{"compound": "Ge1 In1 O6 Sb1", "space_group": "P312", "method": "DFT (r2SCAN)", "magnetic moment per atom [μB per atom]": 0.00}
{"compound": "F1 O6 P2 Y1", "space_group": "C2", "method": "DFT (LDA)", "magnetic moment per atom [μB per atom]": 0.00}
{"compound": "Cd2 Mg1 Mo1 O6", "space_group": "R3", "method": "DFT (r2SCAN)", "magnetic moment per atom [μB per atom]": 0.00}
{"compound": "F3 Na1 Pb1", "space_group": "P6₃", "method": "DFT (r2SCAN)", "magnetic moment per atom [μB per atom]": 0.00}
{"compound": "I2 O15 Zn8", "space_group": "P3̄1m", "method": "DFT (r2SCAN)", "magnetic moment per atom [μB per atom]": 0.00}
{"compound": "SrB₂O₄ (strontium metaborate)", "space_group": "C2/c", "method": "DFT (r2SCAN)", "magnetic moment per atom [μB per atom]": 0.00}
{"compound": "HgIn₂Se₄ (mercury indium selenide)", "space_group": "Pc", "method": "r2SCAN+rVV10", "magnetic moment per atom [μB per atom]": 0.00}
{"compound": "Ge1 Mg1 Ni1", "space_group": "P4/nmm", "method": "DFT (r2SCAN)", "magnetic moment per atom [μB per atom]": 0.00}
{"compound": "H1 Se4 Ta2", "space_group": "R3m", "method": "DFT (PBE)", "magnetic moment per atom [μB per atom]": 0.00}
{"compound": "Be1 C2 O6 Sr1", "space_group": "C2", "method": "r2SCAN+rVV10", "magnetic moment per atom [μB per atom]": 0.00}
{"compound": "WOCl₄ (tungsten oxytetrachloride)", "space_group": "I4", "method": "rev-vdW-DF2", "magnetic moment per atom [μB per atom]": 0.00}
{"compound": "KAuO2", "space_group": "Cmcm", "method": "DFT (r2SCAN)", "magnetic moment per atom [μB per atom]": 0.00}
{"compound": "Hf2GeSiTe2", "space_group": "P-4m2", "method": "r2SCAN+rVV10", "magnetic moment per atom [μB per atom]": 0.00}
{"compound": "As1 I1 Se1", "space_group": "P3m1", "method": "r2SCAN+rVV10", "magnetic moment per atom [μB per atom]": 0.00}
{"compound": "cubic spinel Zn2GeO4", "space_group": "Fd-3m", "method": "DFT (r2SCAN)", "magnetic moment per atom [μB per atom]": 0.00}
{"compound": "Li3YBi2Se2S4", "space_group": "C2/m", "method": "r2SCAN+D4", "magnetic moment per atom [μB per atom]": 0.00}